* ErBiO4 in C2/c: DFT-HSE06 (remark: 4f levels left out) calculated smallest valence-to-conduction band separation at the same k-point 2.25 eV, calculated E_gap with SO coupling 2.18 eV, calculated E_g^dir (with SOC) 2.27 eV
* CeOF2 in P4/mmm: DFT-HSE06 calculated smallest valence-to-conduction band separation at the same k-point 3.90 eV, calculated E_gap with SO coupling 3.58 eV, calculated E_g^dir (with SOC) 3.74 eV
* Ca3CrTa3N8 in R-3m: DFT-HSE06 calculated smallest valence-to-conduction band separation at the same k-point 1.17 eV
* Ni2CoO2(BO3) in Pbam: DFT-HSE06 calculated smallest valence-to-conduction band separation at the same k-point 3.14 eV
* Na6ZnSn2 in C2/m: DFT-HSE06 calculated smallest valence-to-conduction band separation at the same k-point 0.40 eV, calculated E_gap with SO coupling 0.15 eV, calculated E_g^dir (with SOC) 0.39 eV
* TlU2O6 in Imma: r2SCAN+U calculated smallest valence-to-conduction band separation at the same k-point 1.48 eV, calculated E_gap with SO coupling 1.15 eV
* BiCl3 in P-31m: DFT-HSE06 calculated smallest valence-to-conduction band separation at the same k-point 3.93 eV, calculated E_gap with SO coupling 3.00 eV, calculated E_g^dir (with SOC) 3.00 eV
* Rb2LiAlH6 in P-3m1: DFT-r2SCAN calculated smallest valence-to-conduction band separation at the same k-point 3.22 eV
* MgNbF6 in C2/m: DFT-HSE06 calculated smallest valence-to-conduction band separation at the same k-point 2.37 eV
* KTaWO6 in Ima2: DFT-r2SCAN calculated smallest valence-to-conduction band separation at the same k-point 3.94 eV, calculated E_gap with SO coupling 3.70 eV
* C8H20N14Ni in P-1: DFT-HSE06 calculated smallest valence-to-conduction band separation at the same k-point 2.36 eV
* Ge7Si9 in P1: DFT-HSE06 calculated smallest valence-to-conduction band separation at the same k-point 1.07 eV, calculated E_gap with SO coupling 0.98 eV
* CsBaNpO4 in I4mm: DFT-HSE06 calculated smallest valence-to-conduction band separation at the same k-point 3.31 eV
* Ge2OBr2 in C2/m: DFT-HSE06 calculated smallest valence-to-conduction band separation at the same k-point 3.46 eV, calculated E_gap with SO coupling 3.37 eV
* Na2TiO2S in C2/c: DFT-HSE06 calculated smallest valence-to-conduction band separation at the same k-point 3.89 eV, calculated E_gap with SO coupling 3.89 eV
* EuNpO3 in Pnma: DFT-HSE06 calculated smallest valence-to-conduction band separation at the same k-point 1.61 eV
* Gd3Y13O24 in P1: DFT-HSE06 calculated smallest valence-to-conduction band separation at the same k-point 5.54 eV
* Na3Li(NO3)4 in R32: DFT-HSE06 calculated smallest valence-to-conduction band separation at the same k-point 5.06 eV, calculated E_gap with SO coupling 5.02 eV
* Cs6RaBr8 in R-3: r2SCAN+rVV10 calculated smallest valence-to-conduction band separation at the same k-point 4.63 eV, calculated E_gap with SO coupling 4.45 eV
* 1T-Sc2CCl2: DFT-HSE06 calculated smallest valence-to-conduction band separation at the same k-point 2.01 eV, calculated E_gap with SO coupling 1.62 eV
* RbBr2Cl in R3m: DFT-HSE06 calculated smallest valence-to-conduction band separation at the same k-point 3.50 eV, calculated E_gap with SO coupling 3.11 eV
* LiCr5S8 in Cm: DFT-HSE06 calculated smallest valence-to-conduction band separation at the same k-point 2.25 eV
* Co2MnTi3(PO4)6 in P1: DFT-HSE06 calculated smallest valence-to-conduction band separation at the same k-point 2.16 eV
* TlVCl3 in P6_3/mmc: DFT-HSE06 calculated smallest valence-to-conduction band separation at the same k-point 3.58 eV, calculated E_gap with SO coupling 3.01 eV